Simulation summary

Crystal, Space group, Case, Method, Lattice parameter c [Å], ρ_calc [g cm⁻³], Average nearest-neighbor distance [Å], Shortest bond length from Cd to its first coordination sphere [Å], Maximum distance from Cd to its first-shell neighbors [Å], Mean transverse strain ε_trans [%]
Cd3SeTe2, I-4m2, [100] axis strained uniaxially by -1.2%, PBEsol, 19.14, 5.803, 2.729, 2.664, 2.796, 0.421